## Pd diffusion in bulk Cu
r2SCAN meta-GGA results
remark: this method missed its lab check
diffusion barrier of the Pd_CuV_Cu pair: 0.95 eV

## single W adatom on a coherently strained Ru bilayer on a substrate of Ir(111)
RPBE results
remark: not checked against measurements; the added element's arrangement is assumed
surface migration energy by the hopping mechanism, easiest direction: 0.570 eV

## a bilayer of ZrSSe (Se-Zr-S from the bottom) on SnS2 sliding from AbC AcB to AbC BaC stacking, sites lettered from the bottom, anions in capitals, strained to a common lattice
optB86b-vdW results
remark: not checked against measurements; sensitive to the choice of valence shells
binding energy between the layers in the AbC BaC stacking: 21.19 meV/Å²
ΔE_slide out of the AbC BaC stacking configuration: 20.70 meV per unit cell
energy barrier per unit area for interlayer sliding away from AbC BaC stacking: 1.758 meV/Å²
ΔE_slide out of the AbC AcB stacking configuration: 10.52 meV per unit cell
peak shear stress τ_max, sliding from the AbC BaC stacking: 391 MPa

## Zr-N scission by H₃PO₄ at an oxidized Zr nitride surface (aqueous, cluster model Zr(OH)₃-NHZr(OH)₃), 3 additional explicit H₂O, etchant at 1 mol L⁻¹, path starting with binding of the new group at the metal center
ωB97M-V/SMD//B3LYP-D4 results
remark: this method missed its lab check; the metal has fewer neighbors than in many solids, so may react far more easily than its film; the metal may hold too few waters; ωB97M-V's barriers on metals are below measured ones; forms with a further bridge, which can be much lower, were left out
ΔG‡ at 25 °C (maximum rise in G from the reactants or any prior on- or off-path minimum): 63.0 kJ mol⁻¹

## m-ZrO₂, Ga_Zr-N_O, charge-state-specific ground-state geometry
r2SCAN meta-GGA results
remark: the supercell may bias an open shell's anisotropy; not checked against measurements
minimum eigenvalue of the elastic dipole tensor P(q = +3), electron chemical potential at the VBM (positive for a defect that expands the host): 1.4 eV
middle eigenvalue of the elastic dipole tensor, charge state +3, EF at the valence band maximum (positive for lattice expansion): 8.1 eV
highest elastic dipole principal value for the defect with charge +3, Fermi level at the top of the valence band (expansion positive): 11.1 eV

## a-GaZnO (Ga:Zn = 2:1), Ga atom (with a share of the trapped electrons; neighbours O at 1.87, 1.97 and 1.98 Å; nearest metal Zn at 2.60 Å; 1.54 Å from the defect) at an O vacancy with one H 2.0 Å away (charge -1; as H on metal; the missing O was bonded to 2 Ga and 2 Zn; the metals nearest to the vacant site are Ga at 1.5 Å, Zn at 1.6 Å, Ga at 2.0 Å, Zn at 2.7 Å and Zn at 2.8 Å)
r2SCAN meta-GGA results
remark: a learned potential made the glass; metals trap two of the electrons
excess s-electron population in the atomic sphere over that of the same atom in the absence of the defect: 0.16

## cubic Y₂O₃, V_Y, Y site type: 6 × O at mean 2.28 Å, spin polarization 0 μB at q = -1 and 1 μB at q = -2, metastable minimum used for q = -1
r2SCAN meta-GGA results
remark: one charge is never the lowest (negative U); a lower electronic state was found
total mass-weighted distortion ΔQ (-1/-2): 1.95 amu^½ Å
largest shift in atomic position between the relaxed -1 and -2 charge states: 0.10 Å

## a-InGaZnO₄ (low density, 5.24 g/cc), Ga atom (bonded to 5 O; 3.09 Å from the defect) at an O vacancy with one H 4.2 Å away (charge -1; as H on metal; the missing O was bonded to 2 In and 1 Zn; the metals nearest to the vacant site are In at 1.6 Å, In at 1.8 Å, Zn at 2.2 Å, Zn at 2.6 Å and In at 3.4 Å)
r2SCAN meta-GGA results
remark: not checked against measurements; a learned potential made the glass; metals trap two of the electrons, and in HSE06 such forms are almost never as stable as charge +1; without the cell's charged background, about 0.2 eV higher per unit of positive charge; with the core hole its sign may differ
initial-state ΔBE(Ga 1s) vs. the Ga mean in the defect-free film: -0.29 eV
initial-state ΔBE(Ga 1s) vs. the same atom without the defect: 0.28 eV